gaseous Rh(C5Me5)(cod), name: (1,5-cyclooctadiene)(pentamethylcyclopentadienyl)rhodium
functional: r2SCAN-D4//ωB97X-D3(BJ)
remark: not checked against measurements
first vertical ionization energy: 6.24 eV
IP_ad: 5.91 eV

gaseous GeMe3(CF3), name: trimethyl(trifluoromethyl)germane
functional: r2SCAN-D4//ωB97X-D3(BJ)
remark: not checked against measurements
first vertical ionization energy: 10.19 eV
IP_ad: 9.16 eV

gaseous Mo(C4H6)(CO)3, name: (butadiene)tricarbonylmolybdenum
functional: r2SCAN-D4//ωB97X-D3(BJ)
remark: not checked against measurements
first vertical ionization energy: 7.81 eV
IP_ad: 7.58 eV
EA (vertical): 1.41 eV
adiabatic electron affinity (AEA): 1.79 eV
anion vertical detachment energy: 2.00 eV

gaseous IrMeF3, name: trifluoro(methyl)iridium
functional: ωB97M-V//ωB97X-D3(BJ)
remark: not checked against measurements; a ground state's spin is unsure
first vertical ionization energy: 11.00 eV
IP_ad: 9.63 eV
EA (vertical): 3.30 eV
adiabatic electron affinity (AEA): 3.82 eV

gaseous HCOCl, name: formyl chloride
functional: PBE0-D3(BJ)//ωB97X-D3(BJ)
first vertical ionization energy: 11.51 eV
IP_ad: 11.25 eV

gaseous HfOCl2, name: dichlorooxohafnium
functional: CCSD(T)//ωB97X-D3(BJ)
remark: not checked against measurements
first vertical ionization energy: 11.28 eV
IP_ad: 10.46 eV
EA (vertical): 2.05 eV
adiabatic electron affinity (AEA): 2.17 eV
anion vertical detachment energy: 2.26 eV

gaseous Ta(tBu)F4, name: (tert-butyl)tetrafluorotantalum
functional: B2GP-PLYP-D3(BJ)//ωB97X-D3(BJ)
remark: not checked against measurements
first vertical ionization energy: 10.20 eV
IP_ad: 8.74 eV
EA (vertical): 0.30 eV
adiabatic electron affinity (AEA): 0.92 eV
anion vertical detachment energy: 1.80 eV

gaseous IrO2Cl, name: chlorodioxoiridium
functional: PBE0-D3(BJ)//ωB97X-D3(BJ)
remark: not checked against measurements; the double hybrid and the other functionals disagree
first vertical ionization energy: 10.54 eV